Simulation summary

Crystal, Space group, Functional, Result
RbAg2SbS4, "I-42m, tetragonal", r2SCAN+rVV10, in-plane (ab) electron effective mass 0.25 m0; m_e* along c 0.32 m0
BaZnMnTe3, "Cmcm, orthorhombic", r2SCAN+rVV10, m_e*[100] 0.16 m0; m_e* along c 0.96 m0; effective mass of electrons along the crystallographic b axis 1.4 m0